DFT results

crystal	case	functional	remark	shortest bond from adsorbate N to surface Si [Å]	largest change in Si-N bond length on adsorption [Å]	largest change in Si-H bond length on adsorption [Å]
trisilylamine adsorbed on bare CoSi2(111), ending in a Si-Co-Si trilayer	molecular adsorption, coverage 0.91 nm⁻²	r2SCAN+rVV10	at best metastable, as a reacted form is lower in r2SCAN+rVV10	2.04	0.084	-0.012